Simulation summary

| Crystal | Space group | System | Theory | Remark | Smallest-magnitude principal value of the ⁶⁹Ga hyperfine tensor [MHz] | Intermediate-magnitude principal value of the ⁶⁹Ga hyperfine tensor [MHz] | Gallium-69 hyperfine parameter along the principal axis of strongest coupling [MHz] |
|---|---|---|---|---|---|---|---|
| wurtzite GaN | No. 186 | ruthenium replacing gallium, charge +2, spin 1/2, about Cs symmetry, nucleus: Ga with 4 N at 1.92 to 2.07 Å, 3.19 Å from the atom with the most spin | hybrid DFT (HSE06) | the isotropic part lacks core polarization | 27.7 | 28.0 | 50.4 |